DFT results

Cs4Pr3BiS8 (R-3m) | r2SCAN+rVV10 | ΔE(VB1–VB2): 0.22 eV
TlICl (I4/mmm) | r2SCAN+rVV10 | average Tl Bader charge: 0.72 e | average I Bader charge: -0.05 e | average Cl Bader charge: -0.67 e
La2Pt4Ga3 (Cmce) | DFT (r2SCAN) | electric field gradient Vzz at La: 3.58 ×10²¹ V/m² | EFG asymmetry (La): 0.64 | La quadrupolar coupling magnitude: 17.8 MHz | highest zero-field quadrupole resonance frequency of the La nuclei: 3.65 MHz
CsSr2Cl5 (Immm) | r2SCAN+rVV10 shifted to the HSE06 gap | long-wavelength index of refraction: 1.67 | optical dielectric constant: 2.78 | n at 589 nm: 1.69 | Δn(λ → ∞): 0.012 | birefringence at a wavelength of 589 nm: 0.013 | V-number: 50
YNiRuGe2 (I-4m2) | DFT (r2SCAN) | ε2 at 0.5 eV excluding the intraband (Drude) term: 47 | ε2 at 0.75 eV excluding the intraband (Drude) term: 32 | ε2 at 1 eV excluding the intraband (Drude) term: 33 | ε2 at 1.25 eV excluding the intraband (Drude) term: 21 | ε2 at 1.5 eV excluding the intraband (Drude) term: 22 | ε2 at 2 eV excluding the intraband (Drude) term: 13
YPd2In (P63/mmc) | DFT (r2SCAN) | Y-4d N(EF) per eV per Y atom: 0.71 | Pd-4d N(EF) per eV per Pd atom: 0.18 | In-5s N(EF) per eV per In atom: 0.047 | In-5p N(EF) per eV per In atom: 0.85
Pd3SbAs (C2/m) | DFT (r2SCAN) | electric field gradient Vzz at Sb: -7.21 ×10²¹ V/m² | EFG asymmetry (Sb): 0.64 | Sb quadrupolar coupling magnitude: 94.6 MHz | highest zero-field quadrupole resonance frequency of the Sb nuclei: 26.6 MHz | electric field gradient Vzz at As: -10.2 ×10²¹ V/m² | EFG asymmetry (As): 0.20
LuAuAl (P-62m) | DFT (r2SCAN) | average Bader volume of Lu: 14.9 Å³ | average Bader volume of Au: 32.8 Å³ | average Bader volume of Al: 11.7 Å³
Sr3CaZn8 (R3m) | DFT (r2SCAN) | average Sr Bader charge: 1.22 e | average Ca Bader charge: 1.30 e | average Zn Bader charge: -0.62 e
CuSe2O5 (P21/c) | DFT (r2SCAN) | calculated smallest direct band-gap energy Eg,dir: 1.63 eV
C13H11N3O3S (C2) | r2SCAN+rVV10 shifted to the HSE06 gap | index of refraction at 589 nm along a principal axis tilted 30° from a: 1.80 | refractive index (589 nm, 40° from c): 2.19 | refractive index along the b axis at 589 nm: 2.46
Ta6RhPt (Pm-3) | DFT (r2SCAN) | incompressibility: 240 GPa